Calculated properties

ZrTiO4 (Pmma), -1.5% biaxial strain in the (001) plane by PBEsol -> energy difference ΔE with respect to the unstrained lattice 4.996 meV per atom, average in-plane normal stress (+ tensile, − compressive) -4.017 GPa